Simulation summary

- In$_3$NAsSb (Cm, monoclinic), (0 1 0) slab, 8.2-Å-thick slab: MS-PBEl (remark: doubtful: it includes the strain energy of another functional's geometry) γ$_{surf}$ 0.34 J/m²
- Ca$_2$SiO$_4$ (C2/c, monoclinic), (0 1 0) slab, 11.0-Å-thick slab: DFT-LDA (remark: doubtful: it includes the strain energy of another functional's geometry) γ$_{surf}$ 0.86 J/m²
- SrAu2Ga2Sn (P-3m1), (11-20) surface, 4.5 Å film: r²SCAN γ$_{surf}$ 0.62 J/m²
- Hf$_2$TiN (Immm, orthorhombic), (1 0 0) slab, 11.3-Å-thick slab: GGA-PBEsol γ$_{surf}$ 2.63 J/m²
- Sr$_2$GeO$_4$ (Fddd, orthorhombic), (0 1 0) slab, 10.4-Å-thick slab: optB86b-vdW (remark: doubtful: it includes the strain energy of another functional's geometry) γ$_{surf}$ 1.14 J/m²
- Sc4WRu5 (P4/mmm), (110) surface, 8.9 Å film: HISS (remark: doubtful: it includes the strain energy of another functional's geometry) γ$_{surf}$ 2.36 J/m²
- WRuCu$_2$Al$_6$ (Amm2, orthorhombic), (0 1 0) slab, 4.3-Å-thick slab: HISS+SOC (remark: doubtful: it includes the strain energy of another functional's geometry) γ$_{surf}$ 1.48 J/m²
- NpIrSn (P-62m), (10-10) surface, 19.0 Å film: SevenNet-0 (machine-learned potential) γ$_{surf}$ 0.93 J/m²
- YZr3 (P63/mmc), (0001) surface, 10.4 Å film: GGA-PBEsol γ$_{surf}$ 1.49 J/m²
- Ti2Pt2Pd (P4/mbm), (100) surface, 10.9 Å film: GGA-PBEsol γ$_{surf}$ 2.32 J/m²
- La$_3$PdGe$_3$ (Imm2, orthorhombic), (0 1 0) slab, 10.8-Å-thick slab: GGA-PBEsol γ$_{surf}$ 1.31 J/m²
- Pd4CuSn (C2/m), (010) surface, 8.6 Å film: r²SCAN+SOC (remark: doubtful: it includes the strain energy of another functional's geometry) γ$_{surf}$ 1.53 J/m²